DFT results

## reaction CH₂ClBr(g) + e⁻ → CHClBr(g) + H⁻(g)
ωB97M-V//ωB97X-D3(BJ) results
remark: not checked against measurements
thermochemical threshold energy at 0 K: 3.32 eV

## the gas-phase dissociative electron attachment e⁻ + SiH3(dmae) → SiH3 + dmae⁻, dmae: 2-dimethylaminoethoxo
B2GP-PLYP-D3(BJ)//ωB97X-D3(BJ) results
remark: not checked against measurements
thermochemical threshold energy at 0 K: 2.97 eV

## gas-phase dissociative electron attachment e⁻ + MoCp2Br2 → MoCp2Br + Br⁻
B2GP-PLYP-D3(BJ)//ωB97X-D3(BJ) results
remark: not checked against measurements
thermochemical threshold energy at 0 K: -0.61 eV

## gas-phase dissociative ionization e⁻ + AlMe2(dmp) → AlMe(dmp) + CH3⁺ + 2 e⁻, dmp: 3-dimethylaminopropyl
PBE0-D3(BJ)//ωB97X-D3(BJ) results
remark: not checked against measurements
thermochemical threshold energy at 0 K: 13.49 eV

## the gas-phase dissociative ionization e⁻ + SnMe2Br2 → SnMe2Br + Br⁺ + 2 e⁻
B2GP-PLYP-D3(BJ)//ωB97X-D3(BJ) results
remark: not checked against measurements
thermochemical threshold energy at 0 K: 15.14 eV

## the gas-phase dissociative ionization e⁻ + SF3Cl → SF3 + Cl⁺ + 2 e⁻
ωB97M-V//ωB97X-D3(BJ) results
remark: not checked against measurements
thermochemical threshold energy at 0 K: 15.39 eV

## fragmentation of an isolated In(OH)₃ molecule into In(OH)₂⁻ and OH upon electron attachment
r2SCAN-D4//ωB97X-D3(BJ) results
remark: not checked against measurements
thermochemical threshold energy at 0 K: 1.05 eV

## gas-phase ion-pair formation e⁻ + InH(NEtMe) → In(NEtMe)⁺ + H⁻ + e⁻
r2SCAN-D4//ωB97X-D3(BJ) results
remark: not checked against measurements
thermochemical threshold energy at 0 K: 7.22 eV

## RuO₂⁻ + I dissociation channel of electron attachment to an isolated RuO₂I molecule
PBE0-D3(BJ)//ωB97X-D3(BJ) results
remark: not checked against measurements
thermochemical threshold energy at 0 K: 0.08 eV

## gas-phase dissociative electron attachment e⁻ + tBu-amd → CH3CNC(CH3)3⁻ + NtBu, parent molecule: the neutral radical of the N,N'-di-tert-butylacetamidinato ligand
B2GP-PLYP-D3(BJ)//ωB97X-D3(BJ) results
remark: not checked against measurements
thermochemical threshold energy at 0 K: 2.43 eV

## electron-induced cleavage of a free AlF(NH₂) molecule into neutral AlF, the NH₂⁺ fragment ion and 2 outgoing electrons
CCSD(T)//ωB97X-D3(BJ) results
remark: not checked against measurements
thermochemical threshold energy at 0 K: 13.46 eV

## gas-phase dissociative ionization e⁻ + HfCl2(OiPr) → HfCl2 + OiPr⁺ (rearranged) + 2 e⁻
B2GP-PLYP-D3(BJ)//ωB97X-D3(BJ) results
remark: not checked against measurements; spin-contaminated
thermochemical threshold energy at 0 K: 11.08 eV